AgLa2Sb (space group P4/mmm, tetragonal) | r²SCAN+rVV10 | permittivity at 633 nm (ε1) 1.2 | permittivity at 633 nm (ε2) 12
AcBrN2O6 (space group C2/c, monoclinic) | DFT (r2SCAN) | nearest neighbours (N–O) 1.22 Å | nearest neighbours (Ac–O) 2.71 Å | nearest neighbours (Ac–Br) 3.15 Å
Bi2Hf3MnZr3 (space group P-62m, hexagonal) | DFT (r2SCAN) | elastic constant (C11) 185 GPa | elastic constant (C12) 86.0 GPa | elastic constant (C13) 73.6 GPa | elastic constant (C33) 129 GPa | elastic constant (C44) 77.0 GPa
EuGe3Rh (space group I4mm, tetragonal) | DFT (r2SCAN) | net magnetic moment 0.00 μB per atom
AlCuRuSc (space group Pmmm, orthorhombic) | DFT (r2SCAN) | reflectance (450 nm) 43 % | reflectance (550 nm) 49 % | reflectance (633 nm) 51 % | reflectance (650 nm) 50 %
Sr2NiNbO6 (space group I4/m) | r²SCAN+U | permittivity at 633 nm (ε1) 3.4 | permittivity at 633 nm (ε2) 2.0
Ga3Rh (space group Cmcm, orthorhombic) | DFT (r2SCAN) | mean Bader basin volume (Rh) 18.2 Å³ | mean Bader basin volume (Ga) 14.7 Å³
Br2CdO2Sn2 (space group C2/m, monoclinic) | r²SCAN+rVV10 | electron mass within layers 0.36 m_e | electron density of states mass 0.78 m_e | effective density of conduction states at 300 K 1.7e+19 per cm³ | distance to the next conduction band 0.42 eV | hole mass 1.3 m_e | hole mass within layers 1.2 m_e
As4HfPd4TiZr (space group Pm, monoclinic) | DFT (r2SCAN) | states at the Fermi level 0.10 per eV per atom
GaNiPdPt (space group F-43m, cubic) | DFT (r2SCAN) | volume 13.6 Å³ per atom
spinel Co2NiS4 | DFT (r2SCAN) | reflectance (450 nm) 45 % | reflectance (550 nm) 53 % | reflectance (633 nm) 50 % | reflectance (650 nm) 50 %
AuBi3Zr5 (space group P6_3/mcm, hexagonal) | DFT (r2SCAN) | mean Bader charge (Zr) 1.14 e | mean Bader charge (Au) -1.47 e | mean Bader charge (Bi) -1.41 e
AuEuP (space group P6_3/mmc, hexagonal) | DFT (r2SCAN) | magnetisation 1.24 T | spin polarisation at Fermi level 88 %
MnO4Sr2 (space group P2_1/c, monoclinic) | r²SCAN+U | mean Bader charge (Sr) 1.62 e | mean Bader charge (Mn) 1.80 e | mean Bader charge (O) -1.26 e
Ga2GePt3 (space group P2_1/m, monoclinic) | DFT (r2SCAN) | volume 16.1 Å³ per atom
CSc2SnZr (space group P4/mmm, tetragonal) | DFT (r2SCAN) | unscreened plasma energy of free electrons 3.57 eV | least unscreened plasma energy over polarisations 3.41 eV | lowest plasmon 16.31 eV | sunlight absorbed by an opaque piece 54 % | daylight through a 10 nm film 30 % | width of hyperbolic range 0.00 eV